Zr2Te3Se, 2D sheet / GGA-PBEsol (remark: doubtful: the cell and its end members may not have kept one structure) / ΔE_mix vs. isostructural 2D ZrTe2 and 2D ZrSe2 3.312 meV per atom
SrAlInS4 (space group Ama2) / PBE+D3(BJ) (remark: doubtful: it includes the strain energy of another functional's geometry) / ΔE_mix vs. Cccm SrIn2S4 and Cccm SrAl2S4 6.282 meV per atom
FeMn (space group Pm-3m), neutral Fe-on-Mn antisite defect (Fe_Mn), periodic cell with 32 atoms / r²SCAN / electronic density of states near the Fermi level (within about 0.4 eV) 1.006 states/eV per atom / near-EF spin polarization -71.82 % / total spin moment ms of the cell 100.7 μ_B / highest spin moment of any atom 3.579 μ_B
NbMoTe4 (space group P-6m2), neutral Nb monovacancy (V_Nb), periodic cell with 24 atoms / GGA-PBEsol / electronic density of states near the Fermi level (within about 0.4 eV) 0.353 states/eV per atom